HfZrO4 (Pc), C on O's site next to Ti on Hf's site, polar orthorhombic phase, Hf and Zr in alternate (001) planes, charge +1, spin 1/2, on the O site with 2 Hf and 1 Zr at a mean 2.11 Å, about C1 symmetry, nucleus: O with 2 Zr at 2.00 to 2.08 Å and 1 Ti at 2.33 Å, 2.64 Å from the atom with the most spin
functional: r²SCAN on HSE06 geometries
remark: this charge is never the stable one; the sign means little, as η is near 1
eQV_zz/h at the ¹⁷O nucleus: -1.48 MHz

zircon (ZrSiO4), aluminum–fluorine complex (Al_Si–F_O), charge -1, spin 1/2, about Cs symmetry, nucleus: O with 1 Si at 1.61 Å and 2 Zr at 2.19 to 2.21 Å, 2.21 Å from the atom with the most spin, mean of 2 alike
functional: r²SCAN on HSE06 geometries
remark: the sign means little, as η is near 1
eQV_zz/h at the ¹⁷O nucleus: -2.50 MHz

monoclinic HfO2, lutetium–tin complex (Lu_Hf–Sn_Hf), charge 0, spin 1/2, about C1 symmetry, nucleus: O with 3 Hf at 2.15 to 2.21 Å and 1 O at 2.24 Å, with the most spin
functional: r²SCAN on HSE06 geometries
eQV_zz/h at the ¹⁷O nucleus: -8.26 MHz
Voronoi spin population of the atom: 0.519 electrons

monoclinic Ga2O3, substitutional platinum impurity at the gallium site, charge 0, spin 1/2, on the Ga site with 6 O at a mean 2.00 Å, about C1 symmetry, nucleus: O with 3 Ga at 1.84 to 2.01 Å and 1 Pt at 2.29 Å, 2.29 Å from the atom with the most spin
functional: r²SCAN on HSE06 geometries
eQV_zz/h at the ¹⁷O nucleus: -2.43 MHz
Voronoi spin population of the atom: 0.138 electrons

InGaZnO4 (P2/m), W on In's site next to a vacancy of Ga, Ga and Zn ordered in rows, charge -1, spin 1/2, on the In site with 6 O at a mean 2.19 Å, about C1 symmetry, nucleus: O with 1 W at 1.98 Å, 1 Zn at 2.08 Å and 2 In at 2.22 to 2.23 Å, 1.98 Å from the atom with the most spin
functional: r²SCAN on HSE06 geometries
remark: sensitive to the k-mesh
eQV_zz/h at the ¹⁷O nucleus: 1.30 MHz
Voronoi spin population of the atom: 0.050 electrons

monoclinic ZrO2 (P21/c), Nb on Zr's site next to Sr on Zr's site, charge -2, spin 1/2, about C1 symmetry, nucleus: O with 3 Zr at 2.07 to 2.34 Å and 1 Nb at 2.29 Å, 2.29 Å from the atom with the most spin
functional: HSE
remark: the sign means little, as η is near 1
eQV_zz/h at the ¹⁷O nucleus: -1.13 MHz
asymmetry parameter η: 0.92

theta-Al2O3, hafnium–silicon complex (Hf_Al–Si_Al), charge -1, spin 1/2, on the Al site with 4 O at a mean 1.77 Å and the Al site with 6 O at a mean 1.93 Å, about Cs symmetry, nucleus: O with 4 Al at 1.81 to 1.99 Å, 4.21 Å from the atom with the most spin, mean of 2 alike
functional: r²SCAN on HSE06 geometries
eQV_zz/h at the ¹⁷O nucleus: -0.84 MHz
Voronoi spin population of the atom: 0.019 electrons

alpha-quartz SiO2 (P3_221), nitrogen–sodium complex (N_O–Na_i), charge -1, spin 1/2, about C1 symmetry, nucleus: O with 2 Si at 1.63 Å, 4.08 Å from the atom with the most spin
functional: r²SCAN on HSE06 geometries
remark: this charge is never the stable one
eQV_zz/h at the ¹⁷O nucleus: -5.17 MHz
Voronoi spin population of the atom: 0.019 electrons

cubic Y2O3 (Ia-3), calcium–nitrogen complex (Ca_Y–N_O), charge -1, spin 1/2, on the Y site with 6 O at a mean 2.28 Å, about C1 symmetry, nucleus: O with 4 Y at 2.26 to 2.31 Å, 3.0 Å from the atom with the most spin
functional: HSE
remark: the sign means little, as η is near 1
eQV_zz/h at the ¹⁷O nucleus: 0.57 MHz
asymmetry parameter η: 0.91

rutile GeO2 (P42/mnm), As on Ge's site next to a vacancy of Ge, charge -2, spin 1/2, about C1 symmetry, nucleus: O with 2 Ge at 1.77 Å, 2.79 Å from the atom with the most spin
functional: r²SCAN on HSE06 geometries
remark: the sign means little, as η is near 1
eQV_zz/h at the ¹⁷O nucleus: -6.58 MHz

rutile (TiO2), substitutional osmium impurity at the titanium site, charge +3, spin 1/2, about D2h symmetry, nucleus: O with 3 Ti at 1.93 to 2.00 Å, 3.5 Å from the atom with the most spin, mean of 4 alike
functional: DD-PBE0 on HSE06 geometries
remark: the sign means little, as η is near 1
eQV_zz/h at the ¹⁷O nucleus: 1.28 MHz